Task: estimate the r2SCAN+rVV10 on rev-vdW-DF2 geometries result for an ordered monolayer of the thiol C6H5F9S (R-SH → RS* + ½ H2, R = 1H,1H,2H,2H-perfluorohexyl) on bare RuAl(110) (remark: not checked against measurements; r2SCAN+rVV10's magnetism here may be an artefact; a small difference, which magnifies errors).
Answer: ΔE_rxn per additional molecule for a coverage change from 2.28 to 2.66 nm⁻² (exothermic if negative) -3.3 eV and ΔE_rxn per additional molecule for a coverage change from 2.66 to 3.19 nm⁻² (exothermic if negative) -3.1 eV

Task: estimate the r2SCAN on HSE06 geometries result for fluorine at the oxygen position adjacent to fluorine at the oxygen position in α-alumina (charge -1, spin 1/2, about C1 symmetry, nucleus: Al with 1 F at 1.89 Å and 2 O at 1.89 to 1.93 Å, with the most spin) (remark: this charge is never the stable one; the isotropic part lacks core polarization).
Answer: ²⁷Al isotropic hyperfine coupling constant 34.0 MHz and ²⁷Al dipolar hyperfine coupling b (A∥ = a_iso + 2b) 34.0 MHz

Q: What does LAK on r2SCAN geometries give for an H atom (of a hydroxyl; nearest O at 0.968 and 2.22 Å; its O has Ga at 1.94 Å (which has 5 O), In at 2.31 Å (6 O)) at interstitial H (charge +1; as a hydroxyl; nearest metals Ga at 2.4 Å, Ga at 2.6 Å, In at 2.8 Å, In at 3.1 Å and Zn at 3.3 Å) in amorphous InGaZnO4 of low density (5.24 g/cm³) (remark: such values missed their lab check, which had only other elements; a learned potential made the glass; includes a lasting rearrangement of the glass)?
A: The ²H quadrupolar coupling constant (C_Q) is 0.295 MHz and the ηQ is 0.06.

Q: What does r2SCAN molecular dynamics give for the recoil ejection of GeH from the surface of Si0.5Ge0.5(100)-(2×1), with one H on each dimer atom (kick along the outward normal to the group GeH as a whole, which has 3 Ge-Si bonds to the surface and whose Ge lies 1.49 Å below the highest atom, 1.22 nm² cell at 0 K, one trajectory after a recoil of 9.832 eV)?
A: The magnetization integrated over the atomic spheres of the GeH at 10.2 fs is 0.00 Bohr magnetons, the magnetization integrated over the atomic spheres of the GeH at 21.53 fs is 0.00 Bohr magnetons, the magnetization integrated over the atomic spheres of the GeH at 34.14 fs is 0.00 Bohr magnetons, the magnetization integrated over the atomic spheres of the GeH at 49.46 fs is 0.06 Bohr magnetons, the magnetization integrated over the atomic spheres of the GeH at 67.21 fs is 0.00 Bohr magnetons and the magnetization integrated over the atomic spheres of the GeH at 87.93 fs is 0.00 Bohr magnetons.

Task: estimate the r2SCAN+rVV10 result for a C atom (bonded to 3 H and Al) of intact adsorbed AlMeCl2 on HfO₂(-111) (monoclinic, hydroxylated, 2.3 terminal OH nm⁻² + 2.3 bridging OH nm⁻²) (adsorption density 0.76 nm⁻²) (remark: a bond of the surface opens).
Answer: shortest C–H bond length 1.09 angstrom, maximum C–H bond length 1.10 angstrom, d_C-Al 1.96 angstrom and height h above the top non-H atom of the adsorbate-free slab 2.7 angstrom

Task: estimate the RPBE ΔSCF on r2SCAN+rVV10 geometries result for a C atom (in C5H7O; bonded to 2 C and O, and to 2 Ti of the surface) of reacted acetylacetone (enol) (split into C5H7O (on Ti), O (on Ti) and H (on Ti)) on pristine Ti(0001) (adsorption density 0.84 nm⁻²) (remark: its lab check passed, but had no case like this; other products may be lower).
Answer: C 1s core-level binding energy relative to EF (calibrated against one experimental peak) 285.46 eV

Q: What does rev-vdW-DF2 give for the surface reaction Mo((CH₃)₃CN)2(N(CH₃)₂)2* -> Mo((CH₃)₃CN)2(N(CH₃)₂)* + N(CH₃)₂* on CO/Mo(321) at 5.4 CO per nm² (surface cell area 1.67 nm²) (remark: the barrier may be far too high, as the path may not begin at the reactant's lowest pose)?
A: The Mo–N distance in the transition state, breaking bond is 2.73 angstrom, the abs(ν_imag) at the TS, rigid slab is 41 cm⁻¹, the q_ads(TS), net Bader charge is -1.62 e and the ZPE(TS) − ZPE(reactant state) is -0.04 eV.

Task: estimate the DFT-r2SCAN result for gold diffusion by exchange with a vacancy in zirconium disilicide (#63) (substitutional on the Si site, bound to V_Si, lattice parameters c < a < b).
Answer: Bader charge of Au in the lowest-energy configuration -1.05 e, Au magnetic moment in the lowest-energy configuration 0 Bohr magnetons, relaxation volume in the lowest-energy state -0.9 Å³, shortest Au-Si distance in the lowest-energy state 2.59 angstrom and shortest Au-Zr distance in the lowest-energy state 2.90 angstrom